Calculated properties

formula; method; remark; adsorption energy ΔE_ads (exothermic negative) [eV]; formation energy w.r.t. Co(s) + HCl(g) + H2(g) [eV]
CoCl2_ads on cobalt (0001); RPBE//rev-vdW-DF2; the same calculation in rev-vdW-DF2 missed its lab check; -1.99; -1.07